First-principles data

amorphous InGaZnO4 of low density (4.75 g/cm³), O vacancy holding one H (charge 0; as H on metal; the missing O was bonded to 2 In and 1 Ga; nearest metals Ga at 1.8 Å, In at 2.3 Å, Zn at 2.9 Å, In at 3.0 Å and Ga at 3.1 Å)
functional: hybrid DFT (HSE06)
remark: not checked against measurements; a learned potential made the glass
energy relative to the mean of the two neighbouring charge states (positive if this form is never stable): 0.91 eV